Simulation summary

We ran r2SCAN+rVV10 on Co4I3Br9 (space group R32) and found that its ΔHf is -0.37 eV atom⁻¹.

We ran DFT (r2SCAN) on CoF6NaNi (space group Pc, #7) and found that its ΔHf is -2.38 eV atom⁻¹.

When Ca(ClO4)2 (space group I-4) is calculated with DFT (r2SCAN), the ΔHf is -0.64 eV atom⁻¹. Experiment gives Ca(ClO4)2 (Pbca) a formation enthalpy of -176.09 kcal/mol (298 K).

We ran DFT (PBE) on AlNaSi (space group P4/nmm, #129) and found that its ΔHf is -0.10 eV atom⁻¹.

When Si3Ta2Te (space group P4/nmm, #129) is calculated with r2SCAN+rVV10, the ΔHf is -0.34 eV atom⁻¹.

When F5V (space group I4/m, #87) is calculated with r2SCAN+U+rVV10, the ΔHf is -2.71 eV atom⁻¹. Measurements on F5V (orthorhombic, Pnma) find a formation enthalpy of -1481 kJ/mol.

When Hf2Lu2O7 (space group P1, #1) is calculated with DFT (r2SCAN), the ΔHf is -3.81 eV atom⁻¹.

When F4MnNa (space group P2_1/c, #14) is calculated with r2SCAN+U, the ΔHf is -2.92 eV atom⁻¹.

We ran r2SCAN+rVV10 on Te4Zr5 (space group I4/m, #87) and found that its ΔHf is -0.98 eV atom⁻¹.

When Ga4Ir2Li (space group P4/mmm, #123) is calculated with DFT (r2SCAN), the ΔHf is -0.50 eV atom⁻¹.

When BaGeZn3 (space group I4mm, #107) is calculated with DFT (r2SCAN), the ΔHf is -0.35 eV atom⁻¹.

When AlN3SiSr (space group P2_1, #4) is calculated with DFT (r2SCAN), the ΔHf is -1.47 eV atom⁻¹.

We ran r2SCAN+U on Mn3O8Ti3 (space group P2/c, #13) and found that its ΔHf is -2.73 eV atom⁻¹.

We ran DFT (r2SCAN) on Cs2BiGaI6 (space group Fm-3m) and found that its ΔHf is -1.02 eV atom⁻¹.

We ran r2SCAN+rVV10 on NbNiSe3 (space group C2/m, #12) and found that its ΔHf is -0.70 eV atom⁻¹.

When CoO2 (space group I4_1/amd, #141) is calculated with r2SCAN+U, the ΔHf is -0.79 eV atom⁻¹.

When AuF8MnRb2 (space group C2/m, #12) is calculated with r2SCAN+U+rVV10, the ΔHf is -2.44 eV atom⁻¹.

When Li4RaBaTe4 (space group Cmmm) is calculated with HSEsol, the ΔHf is -1.47 eV atom⁻¹.

We ran DFT (PBE) on LuPt2Sb (space group P6_3/mmc, #194) and found that its ΔHf is -0.89 eV atom⁻¹.

We ran DFT (PBE) on N7Re3 (space group P-42_1m, #113) (NSP calculation) and found that its ΔHf is 0.40 eV atom⁻¹.

We ran DFT (r2SCAN) on NiB (space group I41/amd) and found that its ΔHf is -0.23 eV atom⁻¹. When NiB (orthorhombic, Cmcm) is measured, the formation enthalpy is -46.4 kJ/mol (298 K).

We ran r2SCAN+rVV10 on As3BaKMg3 (space group P3m1, #156) and found that its ΔHf is -0.93 eV atom⁻¹.

We ran r2SCAN+U on F6FeLi (space group P4_2nm, #102) and found that its ΔHf is -2.18 eV atom⁻¹.

When Cl2Te11 (space group C2, #5) is calculated with r2SCAN+D4, the ΔHf is -0.11 eV atom⁻¹.

We ran DFT (r2SCAN) on F6Li2Rh (space group P4_2/mnm, #136) and found that its ΔHf is -2.42 eV atom⁻¹.

When Au8InY (space group P4/m, #83) is calculated with DFT (PBE), the ΔHf is -0.33 eV atom⁻¹.

When ThUF9 (space group P422) is calculated with DFT (r2SCAN), the ΔHf is -4.01 eV atom⁻¹.

When Pb2Te3Tl2 (space group I-4, #82) is calculated with DFT (LDA), the ΔHf is -0.27 eV atom⁻¹.

We ran r2SCAN+rVV10 on Ca3Al2Ir2O12 (space group P1) and found that its ΔHf is -2.27 eV atom⁻¹.

We ran r2SCAN+rVV10 on AgCr2S4 (space group R3m) and found that its ΔHf is -0.74 eV atom⁻¹.

When CdEu2Pt2 (space group Immm, #71) is calculated with DFT (r2SCAN), the ΔHf is -0.90 eV atom⁻¹.

When ClH phase III is calculated with r2SCAN+rVV10, the ΔHf is -0.63 eV atom⁻¹.